Calculated properties

We ran PBEsol on the (100) surface of PbSn (Pmma) (11.9 Å film) and found that its N(E) within ~0.2 eV of EF is 0.428 states/eV per atom.
We ran r²SCAN on a (11-20) slab of hexagonal Nb4C2PS (P-6m2) (5.0 Å film) and found that its N(E) within ~0.2 eV of EF is 0.499 states/eV per atom.